Computed values

## Ba2AlSbO6 (space group Fm-3m), (311) surface, ending in half a plane of Sb over BaO3, from the bulk band edges
DFT-HSE06 results
ionization energy: 6.1 eV